[r2SCAN+D3(BJ)] Ga5InN6 (space group #156) (remark: doubtful: it includes the strain energy of another functional's geometry): ΔE_f = -0.5 eV/atom
[PBE] InYAl2N4 (space group #6): ρ_calc = 4.840 g/cm3, average nearest-neighbor distance ⟨d_NN⟩ = 1.974 Å, cell length a = 5.207 Å, b-axis lattice constant = 3.384 Å, c = 6.109 Å, β (conventional cell) = 90.30 deg
[PBEsol] Pt2Ge (space group #62): ρ_calc = 16.72 g/cm3, average nearest-neighbor distance ⟨d_NN⟩ = 2.453 Å, cell length a = 6.723 Å, b-axis lattice constant = 3.397 Å, c = 8.049 Å, average nearest-neighbor distance at the 13-coordinate Pt site = 2.895 Å
[r2SCAN+rVV10] Sn2GePb5 (space group #156): DOS near E_F (about ±0.4 eV) = 0.246 states/eV per atom